Relaxed structures from a DFT study of the reaction TiBr4* → TiBr3* + Br* on Al-terminated Al3Ti(110) precovered with 5.7 C2H5 per nm²

They can include metastable forms and reference structures, such as a clean host or a free molecule. Learned potentials proposed many of the starting structures, and made any amorphous part.

A slab (Al66C16H40Ti18), relaxed in rev-vdW-DF2 with the first 48 atoms held:
140
Lattice="10.842 0 0 -2.7105 12.9145 0 0 0 30" pbc="T T F"
Al 1.355 2.152 6
Al 4.066 2.152 6
Al 6.776 2.152 6
Al 9.487 2.152 6
Al -1.355 6.457 6
Al 1.355 6.457 6
Al 4.066 6.457 6
Al 6.776 6.457 6
Al -1.355 10.762 6
Al 1.355 10.762 6
Al 4.066 10.762 6
Al 6.776 10.762 6
Al 0 0 7.355
Ti 2.711 0 7.355
Al 5.421 0 7.355
Ti 8.132 0 7.355
Ti 0 4.305 7.355
Al 2.71 4.305 7.355
Ti 5.421 4.305 7.355
Al 8.132 4.305 7.355
Al 0 8.61 7.355
Ti 2.711 8.61 7.355
Al 5.421 8.61 7.355
Ti 8.131 8.61 7.355
Al 1.355 2.152 8.71
Al 4.066 2.152 8.71
Al 6.776 2.152 8.71
Al 9.487 2.152 8.71
Al -1.355 6.457 8.71
Al 1.355 6.457 8.71
Al 4.066 6.457 8.71
Al 6.776 6.457 8.71
Al -1.355 10.762 8.71
Al 1.355 10.762 8.71
Al 4.066 10.762 8.71
Al 6.776 10.762 8.71
Ti 0 0 10.066
Al 2.711 0 10.066
Ti 5.421 0 10.066
Al 8.132 0 10.066
Al 0 4.305 10.066
Ti 2.71 4.305 10.066
Al 5.421 4.305 10.066
Ti 8.132 4.305 10.066
Ti 0 8.61 10.066
Al 2.711 8.61 10.066
Ti 5.421 8.61 10.066
Al 8.131 8.61 10.066
Al 6.763 2.159 11.344
Al 1.371 6.452 11.33
Al 4.066 6.462 11.345
Al -1.346 10.754 11.291
Al 1.365 2.141 11.449
Al 4.093 2.134 11.387
Al -1.337 6.456 11.445
Al 6.771 6.48 11.448
Al 4.072 10.76 11.435
Al 9.467 2.186 11.454
Al 1.348 10.729 11.454
Al 6.804 10.797 11.476
Ti 8.117 0.035 12.742
Ti 5.415 4.352 12.707
Ti 2.731 8.589 12.717
Ti 8.162 8.613 12.739
Ti 0.004 12.882 12.733
Ti 0.027 4.305 12.76
Al 0.013 8.562 12.881
Al 2.7 12.779 12.938
Al -0.015 0.12 12.977
Al 2.725 4.209 13.001
Al 8.132 4.376 12.984
Al 5.456 8.68 12.995
Al 1.429 6.467 13.929
Al -1.36 10.776 13.854
Al 4.104 2.067 14.03
Al 6.732 2.08 13.957
Al 4.056 6.468 13.953
Al 1.399 2.144 14.303
Al 9.43 2.207 14.307
Al -1.325 6.507 14.281
Al 6.762 6.496 14.297
Al 1.309 10.662 14.28
Al 4.079 10.768 14.251
Al 6.832 10.797 14.298
C 5.364 2.454 15.734
H 6.401 2.853 15.856
H 4.803 3.39 15.913
H -0.05 9.338 15.985
H -0.024 5.259 16.078
C -0.453 6.276 16.134
H 0.422 6.965 16.144
H 8.095 12.028 16.138
C 9.109 2.783 16.245
H 8.34 3.577 16.175
C 0.782 10.044 16.16
C 7.361 11.204 16.231
C 1.494 1.894 16.32
C 6.408 6.817 16.272
H 5.739 7.693 16.251
C 3.903 10.98 16.267
H 2.889 11.364 16.438
H 2.179 1.042 16.466
H 1.614 9.422 16.527
H 10.013 3.302 16.596
H 8.778 9.562 16.568
H 4.583 11.798 16.555
H 5.7 0.512 16.673
H 0.514 1.534 16.669
H 7.351 7.177 16.701
H 3.626 8.853 16.749
H 6.49 11.648 16.737
C 5.122 1.428 16.845
H 2.885 3.538 16.783
H 4.825 5.388 16.778
H 4.065 1.14 16.904
H 7.855 1.094 16.881
H -0.452 11.717 16.86
C 1.941 3.101 17.148
H 1.199 3.914 17.116
C 4.145 9.746 17.134
C 7.942 10.071 17.076
H 6.455 4.84 17.224
C 5.805 5.729 17.157
H 5.213 9.497 17.18
C 0.374 11.077 17.211
C 8.69 1.709 17.251
H 7.195 9.297 17.292
H 9.514 1.011 17.465
C -1.184 6.431 17.474
H 1.206 11.745 17.48
H 8.814 5.732 17.556
H 9.271 7.451 17.615
H 5.413 1.833 17.828
H 8.323 10.438 18.044
H 0.036 10.594 18.144
H 8.376 2.146 18.216
H 2.092 2.842 18.21
H 5.64 6.088 18.188
H 3.803 9.902 18.173
H -0.501 6.221 18.315
